{"compound": "MgHgSe2", "space_group": "C2/m", "method": "DFT-r2SCAN", "density [g/cm3]": 7.114, "mean NN distance [Å]": 2.783, "a-axis lattice constant [Å]": 13.21, "b lattice parameter [Å]": 3.959, "unit-cell parameter c [Å]": 6.932, "interaxial angle β in the conventional cell [°]": 99.76}
{"compound": "Y2BiO2", "space_group": "I4/mmm", "method": "DFT-PBEsol", "density [g/cm3]": 7.084, "mean NN distance [Å]": 2.471, "a-axis lattice constant [Å]": 3.836, "unit-cell parameter c [Å]": 13.34, "⟨d⟩ from the Y site to its 4 NNs [Å]": 2.209, "experiment": "a = 3.873, c = 13.278 Å (ThCr2Si2 type, polycrystal, nominal O content x = 2.0, excess interstitial O, powder XRD Rietveld)"}
{"compound": "Hf2NiRh", "space_group": "P4/mmm", "method": "DFT-r2SCAN", "density [g/cm3]": 13.12, "mean NN distance [Å]": 2.757, "a-axis lattice constant [Å]": 3.194, "unit-cell parameter c [Å]": 6.433, "⟨d⟩ from the Ni site to its 8 NNs [Å]": 2.741}
{"compound": "Nb4CoPt3Al4", "space_group": "Pm", "method": "DFT-r2SCAN", "density [g/cm3]": 10.06, "mean NN distance [Å]": 2.513, "a-axis lattice constant [Å]": 6.586, "b lattice parameter [Å]": 3.768, "unit-cell parameter c [Å]": 7.475, "interaxial angle β in the conventional cell [°]": 90.63}
{"compound": "CaAl2ZrO6", "space_group": "R3", "method": "DFT-HSE06", "density [g/cm3]": 4.601, "mean NN distance [Å]": 1.937, "a-axis lattice constant [Å]": 5.181, "unit-cell parameter c [Å]": 13.10, "⟨d⟩ from the Al site to its 6 NNs [Å]": 1.916}
{"compound": "RuGe3O8", "space_group": "Immm", "method": "DFT-r2SCAN", "density [g/cm3]": 6.376, "mean NN distance [Å]": 1.895, "a-axis lattice constant [Å]": 5.911, "b lattice parameter [Å]": 6.244, "unit-cell parameter c [Å]": 6.308, "⟨d⟩ from the Ge site to its 6 NNs [Å]": 1.901}
{"compound": "FrKMnF5", "space_group": "Pmmm", "method": "DFT-HSE06", "density [g/cm3]": 4.174, "mean NN distance [Å]": 2.189, "a-axis lattice constant [Å]": 4.194, "b lattice parameter [Å]": 5.827, "unit-cell parameter c [Å]": 6.708, "⟨d⟩ from the K site to its 10 NNs [Å]": 2.933}
{"compound": "Mn4PdPt", "space_group": "Amm2", "method": "DFT-PBEsol", "remark": "doubtful", "density [g/cm3]": 11.44, "mean NN distance [Å]": 2.499, "a-axis lattice constant [Å]": 4.235, "b lattice parameter [Å]": 2.639, "unit-cell parameter c [Å]": 13.54, "⟨d⟩ from the Pt site to its 12 NNs [Å]": 2.662}
{"compound": "Na2ZnBr4", "space_group": "Cmmm", "method": "DFT-r2SCAN", "density [g/cm3]": 3.668, "mean NN distance [Å]": 2.724, "a-axis lattice constant [Å]": 8.503, "b lattice parameter [Å]": 11.63, "unit-cell parameter c [Å]": 3.945, "⟨d⟩ from the Zn site to its 6 NNs [Å]": 2.663}
{"compound": "GdCu2Al3", "space_group": "P6/mmm", "method": "DFT-PBEsol", "density [g/cm3]": 6.174, "mean NN distance [Å]": 2.618, "a-axis lattice constant [Å]": 5.312, "unit-cell parameter c [Å]": 4.021, "⟨d⟩ from the Gd site to its 18 NNs [Å]": 3.243}
{"compound": "NbNi5Mo6", "space_group": "Immm", "method": "DFT-r2SCAN", "density [g/cm3]": 9.676, "mean NN distance [Å]": 2.536, "a-axis lattice constant [Å]": 4.461, "b lattice parameter [Å]": 5.431, "unit-cell parameter c [Å]": 13.63, "⟨d⟩ from the Ni site to its 8 NNs [Å]": 2.613}
{"compound": "OF2", "space_group": "Fm-3m", "method": "r2SCAN+D3(BJ)", "remark": "doubtful", "density [g/cm3]": 3.105}
{"compound": "BaScO6I", "space_group": "P312", "method": "DFT-PBEsol", "density [g/cm3]": 4.787, "mean NN distance [Å]": 2.007, "a-axis lattice constant [Å]": 5.381, "unit-cell parameter c [Å]": 5.606, "⟨d⟩ from the Sc site to its 6 NNs [Å]": 2.108}
{"compound": "WMoSe6", "space_group": "P3m1", "method": "DFT-r2SCAN", "density [g/cm3]": 4.928, "mean NN distance [Å]": 2.291, "a-axis lattice constant [Å]": 6.988, "unit-cell parameter c [Å]": 18.01, "first-shell ⟨d⟩ at the Se site [Å]": 2.291}
{"compound": "Cd5Hg3Se6Te2", "space_group": "R3m", "method": "DFT-r2SCAN", "density [g/cm3]": 6.415, "mean NN distance [Å]": 2.690, "a-axis lattice constant [Å]": 4.428, "unit-cell parameter c [Å]": 86.58, "⟨d⟩ from the Hg site to its 4 NNs [Å]": 2.705}
{"compound": "ScIrCoGe", "space_group": "F-43m", "method": "DFT-r2SCAN", "density [g/cm3]": 10.61, "mean NN distance [Å]": 2.657, "a-axis lattice constant [Å]": 6.135, "⟨d⟩ from the Ge site to its 8 NNs [Å]": 2.657}
{"compound": "Hf4TeSe3", "space_group": "Cc", "system": "Cc order with 50% unlike pairs", "method": "DFT-r2SCAN", "density [g/cm3]": 11.02, "mean NN distance [Å]": 2.718, "a-axis lattice constant [Å]": 10.21, "b lattice parameter [Å]": 10.21, "unit-cell parameter c [Å]": 6.744, "interaxial angle β in the conventional cell [°]": 112.3}
{"compound": "NbTaAl", "space_group": "P63/mmc", "method": "DFT-r2SCAN", "density [g/cm3]": 9.755, "mean NN distance [Å]": 2.701, "a-axis lattice constant [Å]": 4.656, "unit-cell parameter c [Å]": 5.456, "⟨d⟩ from the Nb site to its 11 NNs [Å]": 2.873}
{"compound": "SrLuFe2O5", "space_group": "P4/mmm", "method": "DFT-r2SCAN", "density [g/cm3]": 6.971, "mean NN distance [Å]": 2.086, "a-axis lattice constant [Å]": 3.859, "unit-cell parameter c [Å]": 7.267, "⟨d⟩ from the Lu site to its 8 NNs [Å]": 2.375}
{"compound": "CrPtF6", "space_group": "P-1", "system": "spins alternating (100) planes", "method": "DFT-PBEsol", "density [g/cm3]": 6.079, "mean NN distance [Å]": 1.900}
{"compound": "Mg3Be2Se2Te3", "space_group": "Imm2", "method": "DFT-PBEsol", "density [g/cm3]": 4.059, "mean NN distance [Å]": 2.531, "a-axis lattice constant [Å]": 4.097, "b lattice parameter [Å]": 4.134, "unit-cell parameter c [Å]": 30.52, "⟨d⟩ from the Be site to its 4 NNs [Å]": 2.373}
{"compound": "Cr2VWN4", "space_group": "P3m1", "method": "DFT-r2SCAN", "density [g/cm3]": 7.770, "mean NN distance [Å]": 1.878, "a-axis lattice constant [Å]": 3.158, "unit-cell parameter c [Å]": 9.771, "⟨d⟩ from the V site to its 4 NNs [Å]": 1.893}
{"compound": "RuCu3Co5", "space_group": "I-4m2", "method": "DFT-r2SCAN", "density [g/cm3]": 7.893, "mean NN distance [Å]": 2.394, "a-axis lattice constant [Å]": 3.337, "unit-cell parameter c [Å]": 22.15, "first-shell ⟨d⟩ at the Co site [Å]": 2.575}
{"compound": "PdCu4Ga", "space_group": "F-43m", "method": "DFT-r2SCAN", "density [g/cm3]": 9.284, "mean NN distance [Å]": 2.524, "a-axis lattice constant [Å]": 6.752, "⟨d⟩ from the Ga site to its 16 NNs [Å]": 2.830}